DFT results

Sn2BiTaO6 (#225) | HSE06@PBE | calculated electronic band gap: 1.33 eV
TiC (#194), (10-10) biaxial strain, ε = +2% | PBE | calculated electronic band gap: 0.00 eV
CdHgZnS3 (#156), +2% (0001) biaxial strain, out-of-plane dimension fixed | PBE+D3(BJ) | calculated electronic band gap: 0.52 eV
BaSrHf2O6 (Cmmm), -1.5% uniaxial strain along [100] | HSE06@PBE | calculated electronic band gap: 5.43 eV
Cr3GaO (#221), using the Cr3GaN cell parameters | PW91 | calculated electronic band gap: 0.00 eV
VSnS4, sheet, +0.75% biaxial strain in its plane | PBEsol | calculated electronic band gap: 0.00 eV
ZrSnSSe3, sheet, +2.4% uniaxial strain along a shortest lattice vector | PBE | calculated electronic band gap: 0.00 eV
GeBi2Se2Te2, isolated sheet | PBE | calculated electronic band gap: 0.48 eV
InAlPAs (Pmm2), at 1 GPa | PBEsol | calculated electronic band gap: 0.91 eV
B4N3P (#187) | HSE06 | calculated electronic band gap: 0.44 eV
wurtzite MgO | PBEsol | calculated electronic band gap: 3.35 eV; vs measured: MgO (phase not stated): band gap 7.8 eV (bulk value, approximate)
SrBi2O4, isolated sheet, strained -0.75% along both in-plane axes | HSE06@PBE | calculated electronic band gap: 4.07 eV